With LDA, we obtain for an isolated sheet of HfTe2 (P-3m1, #164) (number of layers: 1) a work function of 4.9 eV.
Calculations on the (11-20) surface plane of Ti2NO (R-3m, #166) (7.5 Å slab) with PBEsol yield a work function of 3.2 eV.